Q: What does harmonic transition-state theory on rev-vdW-DF2 give for HCHO(ads) → HCO(ads) + H(ads) on Ir(111) at a CO precoverage of 7.8 nm⁻² (lateral cell area: 1.03 nm²) (remark: this method missed its lab check on clean surfaces' barriers; the layer rearranges into a higher form than its reference, and a lower one may exist; the saddle is mainly another motion than the bond's breaking)?
A: The log10 of the rate constant of the forward reaction in s⁻¹ at 200 °C is 11.3, the log10 of the rate constant of the forward reaction in s⁻¹ at 300 °C is 11.5, the log10 of the rate constant of the forward reaction in s⁻¹ at 400 °C is 11.7 and the log10 of the site-normalized backward rate constant in s⁻¹ at unit coverages, 300 °C is 6.0.

Task: estimate the r2SCAN+rVV10//rev-vdW-DF2 result for the reaction Al(CH3)2Cl* → Al(CH3)2* + Cl* on Al-terminated θ-CuAl2(001) precovered with 3.8 (Cp) per nm² (lateral cell area: 1.83 nm²) (remark: the same calculation in rev-vdW-DF2 missed its lab check on clean surfaces' barriers; the barrier may be far too high, as the path may not begin at the reactant's lowest pose; the surface itself rearranges; the layer rearranges into a higher form than its reference, and a lower one may exist; the search may have missed a lower arrangement of the layer; only an estimate, as no saddle converged; it binds differently on the clean surface; the clean surface's cell may differ in width).
Answer: change in transition-state energy from the clean surface, with both energies relative to the gas 1.34 eV

Task: estimate the rev-vdW-DF2 result for the band of the O-H stretch of weakly hydrogen-bonded OH bonded to Si (2 modes per cell) at the reacting site before the step O-H* + O-HfBr3* → (O)2HfBr2* + HBr (earlier: HfBr4 binds at O-H and loses Br as HBr) on amorphous SiO₂ surface with 4.1 OH groups per nm² (A_cell = 1.5 nm²) (remark: not checked against measurements; one small patch, and a learned potential made the glass).
Answer: infrared intensity I⊥ (per cell, field perpendicular to the surface plane) 260 km/mol

Task: estimate the PBEsol ΔSCF on r2SCAN+rVV10 geometries result for a Ta atom (in Cl3H2NTa; bonded to N and 3 Cl, and to N of the surface) of the adsorbed product of the step N-TaCl4* + NH2 → N-TaCl3(NH2)* + Cl (earlier: TaCl5 binds at N-H and loses Cl as HCl) on θ-TaN(0001), with a full layer of NH in the places of the next N (areal coverage of 1.12 per square nanometer) (remark: its lab check passed, but had no case like this; an idealized termination; the slab is probably too thin, so it may be 0.4 eV off; the product may have lower forms; less sure for a transition metal in a compound).
Answer: Ta 4f7/2 BE shift from the substrate signal 0.99 eV

Task: estimate the GGA-PBEsol result for the band of the Si-N stretch of NH2 bonded to Si (the lower in wavenumber of 2 such; 2 modes per cell) at the reacting site after the step N-H* + SiMe3(NMe2) → N-SiMe3* + HNMe2 on amorphous Si₃N₄ surface terminated with 4.3 NH₂ and 4.3 NH groups per nm² (A_cell = 1.2 nm²) (remark: one small patch, and a learned potential made the glass; the product may have lower forms).
Answer: ⟨d⟩ of the stretching bonds 1.749 angstrom

Task: estimate the HSE result for interstitial H (charge 0; as H on metal; nearest metals Zn at 1.7 Å, In at 2.0 Å, Zn at 3.1 Å, In at 3.2 Å and Ga at 3.3 Å) in amorphous In-Ga-Zn oxide (In:Ga:Zn = 2:1:2) (remark: not checked against measurements; a learned potential made the glass; the structure isn't a minimum in HSE06).
Answer: negative-U indicator E(q) − [E(q+1) + E(q−1)]/2, positive if this form is never stable, counting only the hydride at -1 2.22 eV

Task: estimate the HSE result for a magnesium–hydrogen defect pair (Mg_{C}–Hᵢ) in diamond (C) (ground-state configuration in each charge state).
Answer: formation energy change ΔE_form of the defect in charge state 0 for a -1.5% hydrostatic change in cell volume 560 meV, formation energy change ΔE_form of the defect in charge state 0 for a +1.5% hydrostatic change in cell volume -554 meV, change in defect formation energy at -2% biaxial strain in the (001) plane, most favorable orientation, charge state 0 1158 meV, change in defect formation energy at +2% biaxial strain in the (001) plane, most favorable orientation, charge state 0 -1405 meV, strain-induced shift in formation energy for the lowest-energy defect orientation, uniaxial stress along [110], -1% strain, q = 0 223 meV and strain-induced shift in formation energy for the lowest-energy defect orientation, uniaxial stress along [110], +1% strain, q = 0 -400 meV

Task: estimate the LAK on r2SCAN geometries result for a Zn atom (bonded to 5 O at 2.02 to 2.19 Å) in amorphous In-Zn oxide (In:Zn = 1:2) (defect-free, quenched sample 6) (remark: such values missed their lab check; a learned potential made the glass).
Answer: C_Q (e²qQ/h) of ⁶⁷Zn 21.0 MHz

Q: What does harmonic transition-state theory on optB88-vdW//rev-vdW-DF2 give for SiH₂I₂(a) → SiHI₂(a) + H(a) on Si-terminated t-MoSi₂(112) predosed to a coverage of 6.5 Br atoms/nm² (lateral cell area: 1.24 nm²) (remark: the same calculation in rev-vdW-DF2 missed its lab check on clean surfaces' barriers; the surface itself rearranges; the layer has a lower arrangement that the search missed; the layer rearranges into a higher form than its reference, and a lower one may exist)?
A: The log10 of the rate constant of the forward reaction in s⁻¹ at 200 °C is -3.6, the log10 of the rate constant of the forward reaction in s⁻¹ at 300 °C is -0.7 and the log10 of the rate constant of the forward reaction in s⁻¹ at 400 °C is 1.3.

Q: What does r2SCAN+rVV10//rev-vdW-DF2 give for CHCHCHCHCHCH* → CHCHCHCHCCH* + H* on W(110) (remark: the same calculation in rev-vdW-DF2 missed its lab check)?
A: The reaction barrier measured from the adsorbed reactant is 0.13 eV.

Task: estimate the rev-vdW-DF2 result for Si-terminated tetragonal WSi₂(112) with one W atom 1.2 Å below the surface replaced by Pd (remark: this method missed its lab check on pure metals).
Answer: substitution energy of Pd for W relative to bulk Pd and bulk W 0.30 eV and segregation energy relative to the equivalent site 5.1 Å below the surface (negative if this site is favored) -0.89 eV

Task: estimate the optB88-vdW//rev-vdW-DF2 result for the reaction SiHCl₃* → SiHCl₂* + Cl* on Si-terminated CoSi₂(111) precovered with 3.4 (EtCp) per nm² (lateral cell area: 1.49 nm²) (remark: the same calculation in rev-vdW-DF2 missed its lab check on clean surfaces' barriers; the layer rearranges into a lower form than its reference; the layer has a lower arrangement that the search missed; the barrier may be too high, as the path starts above the reactants' lowest state; the barrier may be too low, as DFT didn't follow the whole path).
Answer: reverse reaction barrier with respect to separately adsorbed products 1.78 eV

Task: estimate the HSE06+D3(BJ) result for the sulfur vacancy with an added chlorine atom near the interface of amorphous Al₂O₃ deposited on monolayer MoS₂ (1.5 Å inside the MoS₂ monolayer, measured from interface 1) (remark: one site in one model; not checked against measurements).
Answer: ΔE of passivation with a Cl₂ molecular reference at EF = E_midgap(1L MoS₂), negative = exothermic -2.85 eV and passivation reaction energy (negative if exothermic) from HCl, releasing 1/2 H2 (Fermi level at mid-gap of monolayer MoS2) -1.87 eV

Q: What does rev-vdW-DF2//r2SCAN+rVV10 give for the reaction InMe3 → InMe2* + Me* (dissociative adsorption) on O-precovered Ru(0001) (0.25 ML, hcp hollows, 2×2 overlayer) (lateral cell area of 1.01 nm²) (remark: r2SCAN+rVV10 missed its lab check on barriers; a barrierless path may exist; a higher saddle may lie on the way; the saddle covers only a later part of the step; the saddle may be that of another motion)?
A: The activation barrier from the start of the path is 0.05 eV, the relative energy of the transition state (zero = separated reactants) is -1.31 eV and the overall barrier height, largest energy difference between any state and a later, higher one is 0.05 eV.

Task: estimate the r2SCAN+rVV10 result for the reaction Al-O + H2 → Al-H + H-O of one molecule with one Al-O bond in Zr₂Al₂O₇ glass (for one 1.81 Å Al–O bond chosen for a low-energy transition state, attacked Al bonded to 5 O, leaving O bonded to 1 Al and 2 Zr at 101° and 125° to that bond) (remark: a learned potential made the glass).
Answer: ΔE_ZPE (free gas + empty glass → pre-reactive complex) 0.20 eV

Task: estimate the r2SCAN+rVV10 result for an adsorbed Au5 cluster on the basal plane of monolayer 1T-SnS₂ (most stable structure located, not reacted with the substrate) (remark: this method missed its lab check; rests on an intact structure that is metastable against reacting with the surface).
Answer: energy gain per atom on clustering of isolated adatoms (positive if clustering is favorable) 0.99 eV and energy to remove one atom from the cluster as an isolated adatom 1.63 eV

Task: estimate the PBEsol on r2SCAN geometries result for substitutional Ni on the Ta site in amorphous Ni₅₀Ta₅₀ (unweighted average over sites) (remark: the same calculation in r2SCAN missed its lab check; a learned potential made the glass; only 2 sites gave a value; sites were chosen for an easy hop of the host's atom).
Answer: Q − Q_self for the vacancy hop, with Ta as the self-diffusing atom (barrier difference less binding) 0.94 eV

Q: What does optB88-vdW//rev-vdW-DF2 give for the reaction NiCp2* → Ni(Cp)* + (Cp)* on Ni/Si-terminated NiSi(111) precovered with 7.8 Ni per nm² (lateral cell area: 1.54 nm²) (remark: the same calculation in rev-vdW-DF2 missed its lab check on clean surfaces' barriers; it binds differently on the clean surface; the clean surface's value is doubtful)?
A: The change in transition-state energy from the clean surface, with both energies relative to the gas is -2.65 eV.

Task: estimate the ωB97X-D3(BJ) result for the first-order saddle point on the gas-phase ligand-exchange pathway from Ti(CH₃)Cl₃ + BCl₃ to TiCl₄ + BCl₂CH₃ (singlet-state reaction).
Answer: B-C distance (forming bond) 2.43 angstrom and B–C Mayer bond order (forming bond) 0.19

Q: What does TASK on r2SCAN+rVV10 geometries give for a shorted capacitor of polar (Pca21) Hf0.5Zr0.5O2 (001) between RuAl(110) electrodes (8 cation planes thick, ordered alloy, CsCl-type RuAl strained to fit the film, abrupt single-domain model, polarization counted from cubic fluorite, with 1/2 O removed and 1/2 F added for each outermost cation at its top interface) (remark: not checked against measurements)?
A: The interface-averaged electron Schottky barrier in the up-polarized state minus that in the down-polarized state is 0.41 eV.

Q: What does HSE give for an Al atom (bonded to 3 N at 1.81 to 1.82 Å; 2.4 Å from the defect's centre; 0.8 Å into the Al0.25Ga0.75N from the interface at the N face (000-1) of GaN) at an N vacancy (charge +3; 1.6 Å into the Al0.25Ga0.75N from the interface at the N face (000-1) of GaN) in a stack of pseudomorphic Al0.25Ga0.75N on GaN(0001) (remark: one small model of the interface; the alloy is an ordered stand-in)?
A: The net charge on Al from ground-state IAO population analysis is 1.12 e.

Task: estimate the LC-ωPBE-D3(BJ)/SMD//B3LYP-D4 result for Si–Br bond scission by OH⁻(aq) in the Si(SiH₃)₃–Br cluster representing a halogen-etched Si surface (no added explicit water, 1 mol L⁻¹ etchant, direct reaction path bypassing any adduct) (remark: this method missed its lab check; the change with temperature is unreliable; rough, as its top isn't a saddle; with so few waters the barrier may be far off).
Answer: log₁₀(k_TST/s⁻¹) per bond (80 °C, [etchant] = 1 M) 8.7

Q: What does HSE give for a germanium monovacancy in alpha-quartz GeO₂ (spin-polarized, total moment 1 μB at charge state -3 and 0 μB at charge state -4) (remark: one charge is never the lowest (negative U); an unsure charge correction; one vibration describes it poorly; such values missed their lab check)?
A: The effective vibrational energy ħΩ of the charge -3 state along the -3/-4 configuration coordinate is 16 meV, the Huang–Rhys factor for lattice relaxation after the charge-state change -3 → -4, evaluated in charge state -4 is 47 and the effective vibrational energy ħΩ of the charge -4 state along the -3/-4 configuration coordinate is 27 meV.

Q: What does HSE give for polar orthorhombic (Pca2_1) ZrO₂, Sr on 3.12% of cation sites, compensating O vacancies on 1.56% of O sites, uncompensated O vacancies on 1.56% of O sites (zero external stress, random alloy modelled by one Zr₃₁SrO₆₂ SQS) (remark: not checked against measurements)?
A: The B_VRH is 197 GPa and the shear modulus (Voigt–Reuss–Hill average) is 99 GPa.

Task: estimate the LDA result for polar o-ZrO₂ with 6.25% of the cations replaced by Lu and 1.56% of the O sites left vacant as compensation (polar-phase (111) in-plane lattice, ε∥ = -2%, this phase in its lowest-energy epitaxial orientation, single quasirandom Zr₃₀Lu₂O₆₃ supercell) (remark: not checked against measurements).
Answer: energy above the polar Pca2_1 film -0.7 meV per formula unit

Q: What does LAK on r2SCAN geometries give for an In atom (bonded to 6 O; 3.30 Å from the defect) at interstitial H (charge +1; as a hydroxyl; nearest metals In at 2.5 Å, In at 2.6 Å, In at 2.7 Å, In at 2.7 Å and Ga at 3.2 Å) in non-crystalline In-Ga oxide of metal composition In:Ga = 2:1 (remark: such values missed their lab check, which had only other elements; a learned potential made the glass; the sign means little, as η is near 1)?
A: The QCC C_Q for In-115 is 212 MHz.

Task: estimate the PBEsol ΔSCF on r2SCAN+rVV10 geometries result for a surface F atom (bonded to Hf; accepting an H bond from O; 1.7 Å below the adsorbate-free surface's top heavy atom) beside intact adsorbed H2O2 on a-HfO₂ (6.7 F/nm²) (areal coverage of 0.84 per square nanometer) (remark: its lab check passed, but had no case like this; one small patch, and a learned potential made the glass; the surface is metastable, as it has a lower form; a bond of the surface opens).
Answer: binding energy Eb of the fluorine 1s level with respect to the vacuum level of the surface without adsorbates (calibrated to one measured line) 690.95 eV

Q: What does harmonic transition-state theory on rev-vdW-DF2 give for the reaction Ru(EtCp)* → Ru* + (EtCp)* on Al/Ru-terminated RuAl(110) (remark: this method missed its lab check on barriers; DFT didn't follow the whole path)?
A: The log10 of the rate constant of the forward reaction in s⁻¹ at 200 °C is -7.8, the log10 of the rate constant of the forward reaction in s⁻¹ at 300 °C is -4.1, the log10 of the rate constant of the forward reaction in s⁻¹ at 400 °C is -1.5 and the log10 of the site-normalized backward rate constant in s⁻¹ at unit coverages, 300 °C is 4.4.

Task: estimate the r2SCAN+rVV10//rev-vdW-DF2 result for the reaction Al(CH3CH(CH2)CH3)(iPr-amd)* → Al(iPr-amd)* + CH3CH(CH2)CH3* on Al/Cu-terminated η2-CuAl(001) (axes b < c < a) (iPr-amd: N,N'-diisopropylacetamidinate) (remark: the same calculation in rev-vdW-DF2 missed its lab check).
Answer: reaction barrier measured from the adsorbed reactant 0.93 eV

Q: What does r2SCAN+rVV10 give for layered hexagonal (held flat) AlN with Li on 2.08% of the cation sites and Si on 4.17% of the cation sites (stress-free, one quasi-random Al45Si2LiN48 cell) (remark: not checked against measurements)?
A: The energy above the wurtzite phase is 217.1 meV per formula unit.

Task: estimate the PBEsol on r2SCAN geometries result for Rh on N's site in TiAlN2 (I41/amd) (an ordered alloy) (remark: not checked against measurements).
Answer: heat of solution of rhodium (references: bulk Rh, N₂) 7.97 eV

Task: estimate the r²SCAN result for a normal Al-O bond in the near-interface region of Al₂O₃ on cation-terminated In₀.₅Ga₀.₅As(001) (1.3 Å into the amorphous Al2O3 from interface 1, the upper cation-terminated (001) face of In0.5Ga0.5As against Al2O3, total charge 0, reaction: among the atoms of Al-O + HCl, a step that breaks In-Cl, O-Al, Al-O and O-H and forms As-In, O-H, Al-O and Al-Cl) (remark: one path at one site in one model; an end point may not be fully relaxed; the path dips below its end; not checked against measurements).
Answer: energy of reaction (final minus initial state) 1.61 eV